Task: estimate the r²SCAN result for intermetallic Hf₅MnRh₄ (space group P4/mmm, tetragonal).
Answer: ρ 13.39 g/cm^3, average nearest-neighbor distance 2.777 Å, a-axis length 3.214 Å, c lattice constant 16.32 Å and mean distance d_avg of the 14 nearest atoms from the Hf site 2.983 Å

Q: What does HSE06+D3(BJ) give for C₁₈H₈N₄O₂ (space group C2/m, monoclinic) (at 4 GPa)?
A: The min. optical phonon freq. at Γ (imag. as negative) is 65.60 1/cm.

Task: estimate the LDA result for intermetallic NbRu₂Al₃ (space group P4/mmm, tetragonal) (+1.12% shear strain between [001] and [100]).
Answer: theoretical VBM–CBM gap 0.0 eV

Q: What does LDA give for intermetallic Ag₂CuIn₂ (space group I4/mmm, tetragonal)?
A: The average DOS within approximately ±0.2 eV of the Fermi level is 0.355 states/eV per atom.